{"compound": "product complex of Nb(N(CH3)2)5 + HCOOH → Nb(N(CH3)2)4(HCOO) + HN(CH3)2 (gas-phase protolysis)", "system": "spin multiplicity 1", "method": "PBE0-D3(BJ)//ωB97X-D3(BJ)", "remark": "not checked against measurements", "enthalpy at 298 K relative to the separated reactants [kJ/mol]": -122.4}
{"compound": "reactant complex of the gas-phase ligand exchange Cu(hfac)(cod) + BH3 → CuH(cod) + BH2OC(CF3)(CHC(CF3)(O))", "system": "singlet; cod: 1,5-cyclooctadiene, hfac: hexafluoroacetylacetonate", "method": "PW6B95-D3(BJ)//ωB97X-D3(BJ)", "remark": "not checked against measurements", "enthalpy at 298 K relative to the separated reactants [kJ/mol]": -66.1}
{"compound": "the reactant complex of the gas-phase abstraction Ir(MeCp)(chd) + Cl → Ir(cyclo[CH2CHCHCHCHCH])(MeCp) + HCl", "system": "doublet; chd: 1,3-cyclohexadiene", "method": "PW6B95-D3(BJ)//ωB97X-D3(BJ)", "remark": "not checked against measurements", "enthalpy at 298 K relative to the separated reactants [kJ/mol]": -154.3}
{"compound": "the product complex of the gas-phase ligand exchange GaF3 + BBr3 → GaBrF2 + BBr2F", "system": "singlet", "method": "ωB97M-V//ωB97X-D3(BJ)", "remark": "not checked against measurements", "enthalpy at 298 K relative to the separated reactants [kJ/mol]": -140.6}
{"compound": "intermediate in the gas-phase formation of Hf(C2H5)I3 and Al(C2H5)2I from HfI4 and Al(C2H5)3 via ligand exchange", "system": "S = 0, new bonds formed and old bonds not yet broken", "method": "ωB97M-V//ωB97X-D3(BJ)", "remark": "not checked against measurements", "enthalpy at 298 K relative to the separated reactants [kJ/mol]": -83.6}
{"compound": "reactant complex of the gas-phase oxygen transfer NbCp(CO)3 + N2O → NbOCp(CO)3 + N2", "system": "spin multiplicity 1", "method": "PW6B95-D3(BJ)//ωB97X-D3(BJ)", "remark": "not checked against measurements", "enthalpy at 298 K relative to the separated reactants [kJ/mol]": -35.5}
{"compound": "the reactant complex of the gas-phase silylation NiCl2 + SiH2Cl2 → Ni(SiHCl2)Cl + HCl", "system": "triplet", "method": "PW6B95-D3(BJ)//ωB97X-D3(BJ)", "remark": "not checked against measurements", "enthalpy at 298 K relative to the separated reactants [kJ/mol]": -39.8}
{"compound": "the reactant complex of the gas-phase protolysis MoH(CH3O)Cp2 + CH3OH → Mo(CH3O)2Cp2 + H2", "system": "singlet", "method": "PBE0-D3(BJ)//ωB97X-D3(BJ)", "remark": "not checked against measurements", "enthalpy at 298 K relative to the separated reactants [kJ/mol]": -46.3}
{"compound": "reactant complex of the gas-phase protolysis MoH2(EtCp)2 + HI → MoH(EtCp)2I + H2", "system": "spin multiplicity 1", "method": "PW6B95-D3(BJ)//ωB97X-D3(BJ)", "remark": "not checked against measurements", "enthalpy at 298 K relative to the separated reactants [kJ/mol]": -34.3}
{"compound": "pre-reactive complex for the oxidative addition reaction RhCl3 + SiHCl3 → RhH(SiCl3)Cl3 in the gas phase", "system": "spin multiplicity 1", "method": "PBE0-D3(BJ)//ωB97X-D3(BJ)", "remark": "not checked against measurements; a ground state's spin is unsure", "enthalpy at 298 K relative to the separated reactants [kJ/mol]": -55.8}
{"compound": "an intermediate of the gas-phase ligand exchange IrF6 + Ga(CH3)3 → Ir(CH3)F5 + Ga(CH3)2F", "system": "quartet, whose only reacting bonds are the old Ir-F and the new Ga-F", "method": "PBE0-D3(BJ)//ωB97X-D3(BJ)", "remark": "not checked against measurements; strong spin-orbit coupling is left out", "enthalpy at 298 K relative to the separated reactants [kJ/mol]": -158.9}
{"compound": "intermediate of the gas-phase ligand exchange Mo(CH2CHCH2)Cp(CO)2 + SiH3N(CH3)2 → Mo(N(CH3)2)Cp(CO)2 + SiH3CH2CHCH2", "system": "singlet spin state, has both the bonds the reaction breaks and those it forms, lies off the path", "method": "PBE0-D3(BJ)//ωB97X-D3(BJ)", "remark": "not checked against measurements", "enthalpy at 298 K relative to the separated reactants [kJ/mol]": 127.4}
{"compound": "the reactant complex of the gas-phase ligand exchange W((CH3)3CN)2(N(CH3)2)2 + BH3 → WH((CH3)3CN)2(N(CH3)2) + BH2N(CH3)2", "system": "singlet", "method": "PBE0-D3(BJ)//ωB97X-D3(BJ)", "remark": "not checked against measurements", "enthalpy at 298 K relative to the separated reactants [kJ/mol]": -177.5}
{"compound": "the reactant complex of the gas-phase oxidative addition Rh(C2H4)(acac) + PH3 → RhH(C2H4)(acac)(PH2)", "system": "singlet; acac: acetylacetonate", "method": "ωB97M-V//ωB97X-D3(BJ)", "remark": "not checked against measurements", "enthalpy at 298 K relative to the separated reactants [kJ/mol]": -165.4}
{"compound": "product complex for the gas-phase abstraction reaction CoH(PF3)4 + OH → Co(PF3)4 + H2O", "system": "spin-1/2 state", "method": "r2SCAN-D4//ωB97X-D3(BJ)", "remark": "not checked against measurements", "enthalpy at 298 K relative to the separated reactants [kJ/mol]": -209.7}
{"compound": "gas-phase association complex of HfI4 and Si(OH)(CH3)(OSiH3)2 preceding formation of Hf(OSi(CH3)(OSiH3)2)I3 with loss of HI", "system": "singlet; second reactant: a molecular model of a silanol beside a methyl; surface modeled: a low-k organosilicate", "method": "ωB97M-V//ωB97X-D3(BJ)", "remark": "not checked against measurements", "enthalpy at 298 K relative to the separated reactants [kJ/mol]": -93.0}
{"compound": "product complex of the gas-phase protolysis Cu(P(CH3)3)Cp + CH3OH → Cu(P(CH3)3)(CH3O) + CpH", "system": "spin multiplicity 1", "method": "PW6B95-D3(BJ)//ωB97X-D3(BJ)", "remark": "not checked against measurements", "enthalpy at 298 K relative to the separated reactants [kJ/mol]": 53.0}
{"compound": "the reactant complex of the gas-phase protolysis Sn(CH3O)3(CH3) + CH3OH → Sn(CH3O)4 + CH4", "system": "singlet", "method": "PW6B95-D3(BJ)//ωB97X-D3(BJ)", "remark": "not checked against measurements", "enthalpy at 298 K relative to the separated reactants [kJ/mol]": -38.5}
{"compound": "the product complex of the gas-phase ligand exchange MoOCl4 + Al(N(CH3)2)3 → MoO(N(CH3)2)Cl3 + Al(N(CH3)2)2Cl", "system": "singlet", "method": "r2SCAN-D4//ωB97X-D3(BJ)", "remark": "not checked against measurements", "enthalpy at 298 K relative to the separated reactants [kJ/mol]": -104.1}
{"compound": "reactant complex of the gas-phase silylation Co(acac)2 + SiHCl3 → Co(SiCl3)(acac) + Hacac", "system": "quartet; Hacac: acetylacetone (enol), acac: acetylacetonate", "method": "PBE0-D3(BJ)//ωB97X-D3(BJ)", "remark": "not checked against measurements", "enthalpy at 298 K relative to the separated reactants [kJ/mol]": -23.6}
{"compound": "the reactant complex of the gas-phase oxidative addition W(CO)5 + PH3 → WH(PH2)(CO)5", "system": "singlet", "method": "PW6B95-D3(BJ)//ωB97X-D3(BJ)", "remark": "not checked against measurements", "enthalpy at 298 K relative to the separated reactants [kJ/mol]": -154.8}
{"compound": "complex between the products TiH2Br2 and HBr of the gas-phase TiHBr3 + H2 protolysis", "system": "spin multiplicity 1", "method": "PW6B95-D3(BJ)//ωB97X-D3(BJ)", "remark": "not checked against measurements", "enthalpy at 298 K relative to the separated reactants [kJ/mol]": 164.9}
{"compound": "intermediate of the gas-phase ligand exchange NiCp(NO) + Al(CH3)3 → Ni(CH3)(NO) + Al(CH3)2Cp", "system": "S = 0, new bonds formed and old bonds not yet broken", "method": "r2SCAN-D4//ωB97X-D3(BJ)", "remark": "not checked against measurements; spin-contaminated", "enthalpy at 298 K relative to the separated reactants [kJ/mol]": 26.5}
{"compound": "product complex of the gas-phase ligand exchange Rh(hfac)(CO)2 + SiH(CH3)3 → RhH(CO)2 + Si(CH3)3(OC(CF3)(CHC(CF3)(O)))", "system": "singlet; hfac: hexafluoroacetylacetonate", "method": "ωB97M-V//ωB97X-D3(BJ)", "remark": "not checked against measurements", "enthalpy at 298 K relative to the separated reactants [kJ/mol]": 15.9}
{"compound": "the product complex of the gas-phase protolysis NbH3Cl2 + H2 → NbH4Cl + HCl", "system": "singlet", "method": "PW6B95-D3(BJ)//ωB97X-D3(BJ)", "remark": "not checked against measurements", "enthalpy at 298 K relative to the separated reactants [kJ/mol]": 154.4}
{"compound": "reactant complex of the gas-phase abstraction Sc(acac)3 + CH3 → Sc(CH3C(O)CHC(CH2)O)(acac)2 + CH4", "system": "doublet; acac: acetylacetonate", "method": "r2SCAN-D4//ωB97X-D3(BJ)", "remark": "not checked against measurements", "enthalpy at 298 K relative to the separated reactants [kJ/mol]": -7.7}
{"compound": "the reactant complex of the gas-phase abstraction Ta(CH3)3Cl2 + O → Ta(CH2)(CH3)2Cl2 + OH", "system": "triplet", "method": "PBE0-D3(BJ)//ωB97X-D3(BJ)", "remark": "not checked against measurements", "enthalpy at 298 K relative to the separated reactants [kJ/mol]": -268.0}
{"compound": "product complex of the gas-phase ligand exchange Ta((CH3)3CN)(N(CH3)2)3 + SiH2Cl2 → Ta((CH3)3CN)(N(CH3)2)2Cl + SiH2ClN(CH3)2", "system": "spin multiplicity 1", "method": "PBE0-D3(BJ)//ωB97X-D3(BJ)", "remark": "not checked against measurements", "enthalpy at 298 K relative to the separated reactants [kJ/mol]": -136.8}
{"compound": "intermediate of the gas-phase ligand exchange Ru(CH2CHCH2)2(cod) + BH3 → RuH(CH2CHCH2)(cod) + BH2CH2CHCH2", "system": "singlet, with both the old and the new bonds; cod: 1,5-cyclooctadiene", "method": "ωB97M-V//ωB97X-D3(BJ)", "remark": "not checked against measurements", "enthalpy at 298 K relative to the separated reactants [kJ/mol]": -82.7}
{"compound": "reactant complex of the gas-phase ligand exchange Ru(acac)2(CO)2 + Al(CH3)2Cl → Ru(acac)Cl(CO)2 + Al(acac)(CH3)2", "system": "singlet; acac: acetylacetonate", "method": "r2SCAN-D4//ωB97X-D3(BJ)", "remark": "not checked against measurements", "enthalpy at 298 K relative to the separated reactants [kJ/mol]": -87.8}
{"compound": "intermediate in the gas-phase formation of Ti(CH3)F3 and Ga(CH3)2F from TiF4 and Ga(CH3)3 via ligand exchange", "system": "S = 0, new bonds formed and old bonds not yet broken", "method": "r2SCAN-D4//ωB97X-D3(BJ)", "remark": "not checked against measurements", "enthalpy at 298 K relative to the separated reactants [kJ/mol]": -7.8}
{"compound": "the product complex of the gas-phase ligand exchange ZrH2F2 + SiH4 → ZrH3F + SiH3F", "system": "singlet", "method": "PW6B95-D3(BJ)//ωB97X-D3(BJ)", "remark": "not checked against measurements", "enthalpy at 298 K relative to the separated reactants [kJ/mol]": 72.7}